DFT results

Within LAK on r2SCAN geometries, a Ga atom (neighbours O at 1.83, 1.85, 1.85 and 1.88 Å; nearest metal Ga at 3.08 Å; 5.22 Å from the defect) at an O vacancy (charge +1; the missing O was bonded to 3 In; nearest metals In at 2.0 Å, In at 2.1 Å, In at 2.5 Å, Ga at 3.4 Å and In at 3.4 Å) in non-crystalline In-Ga oxide of metal composition In:Ga = 1:1 (remark: not checked against measurements; a learned potential made the glass; the isotropic part lacks core polarization; this form is never the stable one in HSE06) is found to have a ⁶⁹Ga Fermi-contact hyperfine constant of 26.5 MHz, a ⁶⁹Ga principal HFCC (smallest in magnitude) of 24.9 MHz, a ⁶⁹Ga hyperfine tensor eigenvalue of second-largest magnitude of 25.1 MHz and a largest-magnitude ⁶⁹Ga A-tensor principal component of 29.5 MHz.
Within HSE06 on r2SCAN geometries, a Ga atom (neighbours O at 1.81, 1.83 and 1.83 Å; nearest metal In at 3.02 Å; 2.05 Å from the defect) at an O vacancy (charge +1; the missing O was bonded to 2 In, 1 Ga and 1 Zn; nearest metals Ga at 2.1 Å, In at 2.1 Å, Zn at 2.6 Å, In at 2.6 Å and Zn at 3.5 Å) in amorphous InGaZnO4 with a low mass density of 4.75 g cm⁻³ (remark: not checked against measurements; a learned potential made the glass; this method's Ga and In couplings were 30 to 70% too small in two measured radicals; the isotropic part lacks core polarization; this form is never the stable one in HSE06) is found to have a ⁶⁹Ga Fermi-contact hyperfine constant of 585 MHz, a ⁶⁹Ga principal HFCC (smallest in magnitude) of 555 MHz, a ⁶⁹Ga hyperfine tensor eigenvalue of second-largest magnitude of 557 MHz and a largest-magnitude ⁶⁹Ga A-tensor principal component of 644 MHz.
Within LAK on r2SCAN geometries, a Ga atom (neighbours O at 1.81, 1.86, 1.87 and 1.91 Å; nearest metal Ga at 3.05 Å; 4.68 Å from the defect) at an O vacancy (charge +1; the missing O was bonded to 1 Ga and 3 Zn; nearest metals Ga at 1.8 Å, Zn at 2.1 Å, Zn at 2.7 Å, Ga at 2.8 Å and Zn at 3.1 Å) in amorphous Ga-Zn oxide (Ga:Zn = 1:1) (remark: not checked against measurements; a learned potential made the glass; the isotropic part lacks core polarization; this form is never the stable one in HSE06) is found to have a ⁶⁹Ga Fermi-contact hyperfine constant of 45.6 MHz, a ⁶⁹Ga principal HFCC (smallest in magnitude) of 43.0 MHz, a ⁶⁹Ga hyperfine tensor eigenvalue of second-largest magnitude of 43.6 MHz and a largest-magnitude ⁶⁹Ga A-tensor principal component of 50.3 MHz.
Within LAK on r2SCAN geometries, a Ga atom (neighbours O at 1.90, 1.93, 1.94, 1.94, 2.05 and 2.16 Å; nearest metal Ga at 2.99 Å; 4.32 Å from the defect) at an O vacancy (charge +1; the missing O was bonded to 3 Ga; nearest metals Ga at 1.9 Å, Ga at 2.3 Å, Ga at 2.9 Å, Ga at 3.2 Å and Ga at 3.5 Å) in amorphous Ga2O3 (remark: not checked against measurements; a learned potential made the glass; the isotropic part lacks core polarization; this form is never the stable one in HSE06) is found to have a ⁶⁹Ga Fermi-contact hyperfine constant of 24.2 MHz, a ⁶⁹Ga principal HFCC (smallest in magnitude) of 23.8 MHz, a ⁶⁹Ga hyperfine tensor eigenvalue of second-largest magnitude of 24.1 MHz and a largest-magnitude ⁶⁹Ga A-tensor principal component of 24.8 MHz.
Within LAK on r2SCAN geometries, a Ga atom (neighbours O at 1.87, 1.88, 1.90 and 2.02 Å; nearest metal Zn at 2.83 Å; 1.85 Å from the defect) at an O vacancy holding one H (charge 0; as H on metal; the missing O was bonded to 1 In and 2 Ga; nearest metals In at 1.7 Å, Ga at 1.8 Å, In at 2.7 Å, Ga at 2.8 Å and Ga at 3.3 Å) in a-InGaZnO (In:Ga:Zn = 1:2:1) (remark: not checked against measurements; a learned potential made the glass; it may ionize in a larger cell; the isotropic part lacks core polarization; this form is never the stable one in HSE06) is found to have a ⁶⁹Ga Fermi-contact hyperfine constant of 893 MHz, a ⁶⁹Ga principal HFCC (smallest in magnitude) of 860 MHz, a ⁶⁹Ga hyperfine tensor eigenvalue of second-largest magnitude of 862 MHz and a largest-magnitude ⁶⁹Ga A-tensor principal component of 957 MHz.
Within LAK on r2SCAN geometries, the metal with the most spin at an O vacancy (charge +1) in amorphous In-Ga-Zn oxide (In:Ga:Zn = 1:3:2) (remark: not checked against measurements; a learned potential made the glass; the isotropic part lacks core polarization; such forms are almost never the stable ones; some sites may ionize in a larger cell) is found to have an isotropic ⁶⁹Ga hyperfine coupling (mean over 25 sites where that is Ga) of 1680 MHz, an isotropic ⁶⁹Ga hyperfine coupling (lowest of 25 sites where that is Ga) of 656 MHz, an isotropic ⁶⁹Ga hyperfine coupling (highest of 25 sites where that is Ga) of 3053 MHz and a scatter (1σ) of the isotropic ⁶⁹Ga hyperfine coupling (over 25 sites where that is Ga) of 759 MHz.
Within HSE06 on r2SCAN geometries, a Ga atom (neighbours O at 1.79, 1.84 and 1.85 Å; nearest metal Zn at 2.94 Å; 1.78 Å from the defect) with the most spin in its sphere at an O vacancy (charge +1; the missing O was bonded to 1 Ga and 2 Zn; nearest metals Ga at 1.8 Å, Zn at 1.9 Å, Zn at 2.0 Å, Zn at 3.2 Å and Ga at 3.2 Å) in non-crystalline Ga-Zn oxide of metal composition Ga:Zn = 1:5 (remark: not checked against measurements; a learned potential made the glass; this method's Ga and In couplings were 30 to 70% too small in two measured radicals; the isotropic part lacks core polarization; this form is never the stable one in HSE06) is found to have a ⁶⁹Ga Fermi-contact hyperfine constant of 559 MHz, a ⁶⁹Ga principal HFCC (smallest in magnitude) of 513 MHz, a ⁶⁹Ga hyperfine tensor eigenvalue of second-largest magnitude of 515 MHz and a largest-magnitude ⁶⁹Ga A-tensor principal component of 649 MHz.
Within HSE06 on r2SCAN geometries, a Ga atom (neighbours O at 1.86, 1.89, 1.95, 1.95 and 1.99 Å; nearest metal Ga at 2.81 Å; 4.81 Å from the defect) at an O vacancy (charge +1; the missing O was bonded to 2 Ga and 1 Zn; nearest metals Zn at 1.9 Å, Ga at 2.1 Å, Ga at 2.3 Å, Ga at 3.5 Å and Zn at 3.8 Å) in non-crystalline Ga-Zn oxide of metal composition Ga:Zn = 2:1 (remark: not checked against measurements; a learned potential made the glass; this method's Ga and In couplings were 30 to 70% too small in two measured radicals; the isotropic part lacks core polarization; this form is never the stable one in HSE06) is found to have a ⁶⁹Ga Fermi-contact hyperfine constant of 35.2 MHz, a ⁶⁹Ga principal HFCC (smallest in magnitude) of 32.9 MHz, a ⁶⁹Ga hyperfine tensor eigenvalue of second-largest magnitude of 33.1 MHz and a largest-magnitude ⁶⁹Ga A-tensor principal component of 39.6 MHz.